Computed values

Calculations on monoclinic intermetallic RuRh (space group #5) (+0.5% isotropic strain within the (010) plane) with DFT (PBEsol) yield a DOS near E_F (about ±0.2 eV) of 0.964 states/eV per atom, an E_strained − E_unstrained of 1.223 meV atom⁻¹ and a mean in-plane stress (negative in compression) of 3.175 GPa.
With rSCAN, we obtain for VHfCN (space group R3m) a DOS near E_F (about ±0.2 eV) of 0.449 states/eV per atom and an average v_F of 3.989 10⁵ m/s.
Calculations on hexagonal intermetallic Ag2BiSn (space group #187) with DFT (LDA) yield a DOS near E_F (about ±0.2 eV) of 0.383 states/eV per atom and an average v_F of 10.50 10⁵ m/s.
With DFT (PBE), we obtain for trigonal strontium copper antimonide SrCu2Sb2 (space group #164) a DOS near E_F (about ±0.2 eV) of 0.483 states/eV per atom.
Calculations on rhombohedral ordered Sn0.6Si0.4 (space group #160) with RPBE (remark: doubtful) yield a DOS near E_F (about ±0.2 eV) of 0.110 states/eV per atom.
With DFT (PBE), we obtain for tetragonal hafnium titanium vanadium nitride HfTiVN3 (space group #107) (+2.4% isotropic strain within the (001) plane) a DOS near E_F (about ±0.2 eV) of 0.587 states/eV per atom.
With DFT (r2SCAN), we obtain for rock-salt ScAs (space group Fm-3m) (+2% biaxial strain in the (001) plane) a DOS near E_F (about ±0.2 eV) of 0.106 states/eV per atom, an E_strained − E_unstrained of 10.31 meV atom⁻¹ and a mean in-plane stress (negative in compression) of 3.994 GPa.
Calculations on a sheet of gold antimonide AuSb with PBE+D3(BJ) yield a DOS near E_F (about ±0.2 eV) of 0.750 states/eV per atom.
Calculations on orthorhombic ordered Ta0.25Nb0.75As0.5P0.5 (space group #25) (-3.6% isotropic strain within the (001) plane) with DFT (PBE) (remark: doubtful) yield a DOS near E_F (about ±0.2 eV) of 0.178 states/eV per atom.
With BLYP, we obtain for TaNbCN (space group P4/mmm) (+2.4% biaxial strain in the (100) plane, other dimensions held) a DOS near E_F (about ±0.2 eV) of 0.465 states/eV per atom, an average v_F of 7.352 10⁵ m/s, an E_strained − E_unstrained of 25.47 meV atom⁻¹ and a mean in-plane stress (negative in compression) of 14.19 GPa.
Calculations on ScVZn2 (space group P4/mmm) with DFT (LDA) yield a DOS near E_F (about ±0.2 eV) of 1.067 states/eV per atom, an average v_F of 1.857 10⁵ m/s, a spin polarization P close to the Fermi level of 6.87 % and a largest single-site spin moment (m_max) of 0.835 μ_B.
Calculations on Bi2P2S3 (space group R-3m) with DFT (PBEsol) yield a DOS near E_F (about ±0.2 eV) of 0.282 states/eV per atom.
Calculations on frohbergite (FeTe2) (uniaxially strained by +2% along [010]) with DFT (LDA) yield a DOS near E_F (about ±0.2 eV) of 0.184 states/eV per atom.
With DFT (LDA), we obtain for hexagonal intermetallic Ru3Co (space group #187) (-2% isotropic strain within the (0001) plane) a DOS near E_F (about ±0.2 eV) of 1.177 states/eV per atom and an average v_F of 3.751 10⁵ m/s.
Calculations on A15 V3Ga (space group Pm-3n) (+1.8% shear strain between [001] and [110]) with DFT (PBE) yield a DOS near E_F (about ±0.2 eV) of 1.789 states/eV per atom, a spin polarization P close to the Fermi level of -5.00 %, a largest single-site spin moment (m_max) of 0.196 μ_B, an E_strained − E_unstrained of 0.116 meV atom⁻¹ and a σ_shear of 0.229 GPa.
With DFT (PBEsol), we obtain for orthorhombic intermetallic Ag5AuSn2 (space group #38) a DOS near E_F (about ±0.2 eV) of 0.265 states/eV per atom.